CdI2-type hafnium(IV) sulfide, Zn interstitial by HSE06 + a hydrogenic model with r2SCAN's band mass (remark: a lower state may be missing; this method missed its lab check) => transition level above valence band (+2/+1) 1.74 eV, transition level below conduction band (+2/+1) 0.10 eV, transition level above valence band (+1/0) 1.81 eV, transition level below conduction band (+1/0) 0.02 eV
α-quartz silicon(IV) oxide (P3_221), substitutional C impurity at the O site, in its lowest form at each charge by hybrid DFT (HSE06) (remark: not checked against measurements) => transition level above valence band (0/-1) 5.13 eV, pressure coefficient of the transition level's height above the valence band (0/-1) -19 meV/GPa, pressure coefficient of the transition level's depth below the conduction band (0/-1) 124 meV/GPa
free-standing 2H-MoS2 monolayer containing Sn_Mo beside V_S by rev-vdW-DF2 (remark: such values missed their lab check) => transition level above valence band (+1/0) 0.06 eV, transition level below conduction band (+1/0) 1.67 eV, transition level relative to the vacuum level (+1/0) -6.10 eV, transition level above valence band (0/-1) 0.96 eV, transition level below conduction band (0/-1) 0.77 eV, transition level relative to the vacuum level (0/-1) -5.20 eV
rutile germanium(IV) oxide, complex of a substitutional N impurity at the O site and a substitutional F impurity at the O site, in its lowest form at each charge by DFT (r2SCAN) (remark: not checked against measurements) => transition level above valence band (+1/0) 0.87 eV, pressure coefficient of the transition level's height above the valence band (+1/0) 0 meV/GPa, pressure coefficient of the transition level's depth below the conduction band (+1/0) 52 meV/GPa
orthorhombic yttrium(III) fluoride, substitutional Ge impurity at the Y site by DD-RSH-CAM (remark: the host's gap may be too wide; this method missed its lab check) => transition level above valence band (+1/-1) 7.23 eV, transition level below conduction band (+1/-1) 6.34 eV, transition level above valence band (-1/-2) 10.79 eV, transition level below conduction band (-1/-2) 2.78 eV
wurtzite AlN (P63mc), Y on Al's site next to interstitial H, in its lowest form at each charge by DFT (r2SCAN) (remark: not checked against measurements) => transition level above valence band (+1/-1) 2.78 eV, pressure coefficient of the transition level's height above the valence band (+1/-1) 6 meV/GPa, pressure coefficient of the transition level's depth below the conduction band (+1/-1) 36 meV/GPa
in-layer Ti interstitial defect in free-standing ML 2H-MoSe2 by rev-vdW-DF2 (remark: the same atoms are lower as another defect; such values missed their lab check) => transition level above valence band (+1/0) -0.01 eV, transition level below conduction band (+1/0) 1.50 eV, transition level relative to the vacuum level (+1/0) -5.54 eV, transition level above valence band (0/-1) 1.56 eV, transition level below conduction band (0/-1) -0.06 eV, transition level relative to the vacuum level (0/-1) -3.98 eV
Re on W's site beside O on Se's site in free-standing monolayer 2H-WSe2 by dielectric-dependent range-separated hybrid r2SCAN (remark: such values missed their lab check) => transition level above valence band (+1/0) 1.34 eV, transition level below conduction band (+1/0) 1.23 eV, transition level relative to the vacuum level (+1/0) -4.42 eV, transition level above valence band (0/-1) 2.27 eV, transition level below conduction band (0/-1) 0.31 eV, transition level relative to the vacuum level (0/-1) -3.50 eV
zinc blende SiGe (F-43m), substitutional Fe impurity at the Si site, an ordered alloy, net spin 5 μB at charge -1 and 4 μB at charge -2 by hybrid DFT (HSE06) => transition level above valence band (-1/-2) 0.88 eV, transition level below conduction band (-1/-2) 0.21 eV
indium monophosphide, substitutional Ru impurity at the In site by hybrid DFT (HSE06) (remark: less sure for a partly filled d or f shell) => transition level above valence band (+1/0) 0.83 eV, transition level below conduction band (+1/0) 0.58 eV
an adatom of Sn on free-standing monolayer 1T-SnS2 by rev-vdW-DF2 (remark: such values missed their lab check) => transition level above valence band (+2/+1) 0.35 eV, transition level below conduction band (+2/+1) 1.14 eV, transition level relative to the vacuum level (+2/+1) -6.60 eV
Ti adatom on the S side of free-standing monolayer Janus 2H-MoSSe by hybrid DFT (HSE06) (remark: such values missed their lab check) => transition level above valence band (+2/+1) 0.59 eV, transition level below conduction band (+2/+1) 1.51 eV, transition level relative to the vacuum level (+2/+1) -5.47 eV, transition level above valence band (+1/0) 1.12 eV, transition level below conduction band (+1/0) 0.98 eV, transition level relative to the vacuum level (+1/0) -4.94 eV
Ag-for-In substitution in a freestanding monolayer of InSe by r2SCAN+rVV10 (remark: such values missed their lab check) => transition level above valence band (+2/+1) -0.69 eV, transition level below conduction band (+2/+1) 2.76 eV, transition level relative to the vacuum level (+2/+1) -6.96 eV, transition level above valence band (+1/0) -0.17 eV, transition level below conduction band (+1/0) 2.24 eV, transition level relative to the vacuum level (+1/0) -6.44 eV
bixbyite diindium trioxide (Ia-3), substitutional Rh impurity at the In site, on the 8a site with 6 O neighbours at a mean 2.18 Å by DD-RSH-CAM (remark: less sure for a partly filled d or f shell; the host's gap may be too wide) => transition level above valence band (+1/0) 1.99 eV, transition level below conduction band (+1/0) 1.69 eV
added Tl atom in a-SiCN:H (H content 39 at.%), mean over cells' lowest sites by r2SCAN+rVV10 on r2SCAN geometries (remark: not checked against measurements; the glass is a bond-switching model) => transition level above valence band (+1/0) 2.32 eV
elemental silicon, complex of Se on a lattice site and Sb on a lattice site, net spin 0 μB at charge +1 and 1 μB at charge 0 by DFT (r2SCAN) (remark: it has rearranged away from the named sites; depends on the cell's size; this method missed its lab check) => transition level above valence band (+1/0) 0.68 eV, transition level below conduction band (+1/0) 0.09 eV